compound	space group	case	method	remark	result
reaction RhCl(PF3)2(g) + 1/2 H2O2(g) → Rh(s) + 2 PF3(g) + 1/2 O2(g) + HCl(g)	-	-	ωB97M(2) with measured sublimation enthalpies	the same calculation in ωB97M-V missed its lab check	298 K reaction enthalpy 0.44 eV
RuCl* dissociation to Ru* and Cl* on the Ru(0001) surface	-	-	optB88-vdW//rev-vdW-DF2	the same calculation in rev-vdW-DF2 missed its lab check	energy barrier for the surface reaction from the adsorbed initial state 0.47 eV
bare TiN(100)	-	reaction [C4H9S]* + MoOCl4 → Cl* + [C4H9S]MoOCl3* at a full inhibitor layer of butanethiol (bound by BuSH → C4H9S* + ½ H2; 5.6 per nm²), less one molecule per cell,, 1.78 nm² cell	optB88-vdW//r²SCAN+rVV10	not checked against measurements; the reference layer relaxed to a lower form; the top may be a constrained point on the way into the layer	transition-state energy relative to the separated reactants -0.79 eV
wurtzite Al0.75Sc0.25N in which Be replaces 6.25% of the cations and 2.08% of the N sites are left vacant for charge compensation	-	stress-free, one quasi-random Al33Sc12Be3N47 cell, single domain	hybrid DFT (HSE06)	not checked against measurements	C11 298 GPa; C12 129 GPa; C13 120 GPa; C33 241 GPa; C44 96 GPa
Ga adatom on free-standing 1H-MoS2 monolayer with a MoS_3 vacancy cut from the upper face, one Mo removed with three of its S neighbours	-	at the transition state for passing through	r²SCAN+rVV10	-	height above the mid-plane of the sheet 1.99 angstrom; net atomic charge of Ga from Bader analysis 0.49 e; μ_Ga (Hirshfeld) 0.18 μB; total magnetization 1 μB; d_min(Ga–Mo) 2.90 angstrom; energy cost of deforming the sheet 0.07 eV
amorphous InGaZnO4 (cooled at 3 K/ps)	-	O atom (bonded to 1 In, 1 Ga and 1 Zn; 3.19 Å from the defect) at an O vacancy holding one H (charge -1; as H on metal; the missing O was bonded to 3 In; nearest metals In at 1.9 Å, In at 1.9 Å, In at 2.0 Å, Zn at 2.9 Å and Ga at 3.5 Å)	DFT (r2SCAN)	not checked against measurements; a learned potential made the glass; metals trap two of the electrons, and in HSE06 such forms are almost never as stable as charge +1; includes a lasting rearrangement of the glass; without the cell's charged background, about 0.2 eV higher per unit of positive charge; with the core hole its sign may differ	initial-state O 1s core-level binding energy shift relative to the O average in the defect-free film -0.27 eV; ΔEB(O 1s, initial state) with respect to the same site in the defect-free cell 0.09 eV
pristine Pt(111)	-	ordered monolayer of the thiol C11H24S (R-SH → RS* + ½ H2, R = undecyl)	optB88-vdW on rev-vdW-DF2 geometries	not checked against measurements; a small difference, which magnifies errors	reaction energy per additional molecule as coverage goes from 3.75 to 4.28 nm⁻² (negative if favourable) -2.2 eV; reaction energy per additional molecule as coverage goes from 4.28 to 5.00 nm⁻² (negative if favourable) -1.8 eV
SiI4(ads) → SiI3(ads) + I(ads) on Si-terminated NiSi2(111)	-	-	harmonic transition-state theory on RPBE//rev-vdW-DF2	-	log10 of the reverse rate coefficient in s⁻¹ per surface site at 300 °C, for unit coverages of the reacting species 2.5; reactive sticking coefficient at 300 °C (log10) -7.5
chlorine-terminated m-HfO2(-111) with a Cl surface density of 9.2 nm⁻²	-	ligand transfer Cl* + Hhfac → hfac* + HCl, which hands hfac to a top Hf atom (originally bonded to 4 O and 3 Cl), 1.31 nm² cell	transition-state theory on r²SCAN+rVV10	this method missed its lab check on barriers; a lower path may exist; includes the strain of a crowded layer; the saddle may be that of another motion	log10 of the rate in s⁻¹ at which a free site reacts over the barrier with the gas at 1 Torr, 150 °C -9.7; log10 of the rate in s⁻¹ at which a free site reacts over the barrier with the gas at 1 Torr, 250 °C -7.9; log10 of the rate in s⁻¹ at which a free site reacts over the barrier with the gas at 1 Torr, 350 °C -6.6; log10(k/s⁻¹) from the adsorbed state at 150 °C -2.9; log10(k/s⁻¹) from the adsorbed state at 250 °C 0.0; log10(k/s⁻¹) from the adsorbed state at 350 °C 2.0
bare W(100)	-	one impact of a neutral 25 eV He atom, incident along the normal, on a line that passes 1.08 Å from W at the top and 1.44 Å from W 1.5 Å below the top, slab at 0 K, depths below the host's highest atom, negative above it	r²SCAN molecular dynamics	one trajectory, not a mean	projectile's kinetic energy 39.8 fs into the simulation 20.51 eV
gas-phase ion-pair formation e⁻ + Sb(SiMe3)2 → Sb(SiMe3)⁻ + SiMe3⁺ + e⁻	-	-	B2GP-PLYP-D3(BJ)//ωB97X-D3(BJ)	not checked against measurements	thermodynamic energy threshold E_thr at 0 K 7.28 eV
a-In–Ga–Zn–O with cation ratio In:Ga:Zn = 1:3:2	-	Ga atom (bonded to 4 O; 3.30 Å from the defect) at an O vacancy holding one H (charge -1; as H on metal; the missing O was bonded to 3 Ga; nearest metals Ga at 1.4 Å, In at 2.1 Å, Zn at 2.4 Å, Ga at 3.3 Å and Ga at 3.4 Å)	DFT (r2SCAN)	not checked against measurements; a learned potential made the glass; metals trap two of the electrons, and in HSE06 such forms are almost never as stable as charge +1; without the cell's charged background, about 0.2 eV higher per unit of positive charge; with the core hole its sign may differ	initial-state Ga 1s core-level binding energy shift relative to the Ga average in the defect-free film -0.15 eV; ΔEB(Ga 1s, initial state) with respect to the same site in the defect-free cell -0.09 eV
4H-SiC	-	pair made of a vacant silicon site and carbon-site phosphorus (Va_Si–P_C), on the hexagonal site of Si and the quasi-cubic site of C, net spin 0 μB at charge -1 and 1 μB at charge -2, in a metastable form at charge -2	hybrid DFT (HSE06)	the same atoms are lower as another defect; such values missed their lab check	reorganisation energy λ for q = -1, starting at the q = -2 equilibrium geometry 0.53 eV; Huang–Rhys factor S for relaxation in charge state -1 from the geometry of charge state -2 16; ħω_eff, charge state q = -1, along the -1/-2 configuration coordinate 30 meV; reorganisation energy λ for q = -2, starting at the q = -1 equilibrium geometry 0.55 eV; Huang–Rhys factor S for relaxation in charge state -2 from the geometry of charge state -1 15; ħω_eff, charge state q = -2, along the -1/-2 configuration coordinate 32 meV
TlCuSe2	I-42d	r2SCAN structure	LAK + Boltzmann transport with a constant mean free path	the same calculation in r2SCAN missed its lab check; its Fermi surface is small, so slight doping could change this greatly; it has a gap, or nearly one, in some functional, so may be no metal	Hall carrier concentration nH at 295 K (from the magnitude of the mean RH) 0.00382 ×10²² cm⁻³; Hall mobility μH at 295 K per nanometer of mean free path 7.29 cm²/Vs
dissociation of adsorbed CHC into C2* and H* on Si-terminated C54 TiSi2(111)	-	-	r²SCAN+rVV10//rev-vdW-DF2	the same calculation in rev-vdW-DF2 missed its lab check; the surface itself rearranges	energy barrier for the surface reaction from the adsorbed initial state 1.29 eV
gas-phase reaction Ir(EtCp)(cod) → Ir(cyclo[C(CH2)CHCHCHCH])(cod) + CH3	-	cod: 1,5-cyclooctadiene	a collision-limit estimate on r²SCAN-D4//PBE0-D3(BJ) with Lindemann falloff	not checked against measurements	decadic logarithm of the maximum rate coefficient in s⁻¹ at 300 °C in 100 Pa of N2 -7.7